Simulation summary

Crystal	Space group	Case	Method	Remark	DOS at E_F [states/(eV atom)]
WC	P-6m2	randomly placed Ru atoms on W sites, 2.9 per 100 lattice sites, or 6% of the W sites	GGA-PBEsol	-	0.12
a-Ta₄₅Al₃₀N₂₅	-	prepared by the melt-quenching technique	LDA on PBEsol geometries	a learned potential made the glass	0.44
TaN	Fm-3m	free-standing 0.66 nm thick (100) film, 3 atomic layers	RPBE on rescaled r2SCAN geometries	-	0.931
cubic OsAl	Pm3̄m	freestanding [100]-oriented nanowire, 1.47 nm in diameter,, 38-atom Al₁₉Os₁₉ repeat unit	RPBE on rescaled r2SCAN geometries	functionals differ widely on its moments	0.870